Calculated properties

Crystal  Space group  Functional  net magnetization [Bohr magnetons per atom]
Zr2Ru3OsSi2  R3m  DFT-r2SCAN  0.00